## Ca2MgAg4Al3 (P-4m2)
HSE results
minimum optical phonon frequency ω_min at the Γ point (imaginary modes negative): 48.55 cm-1

## O (Cmcm)
HLE17 results
calculated band gap E_g: 1.47 eV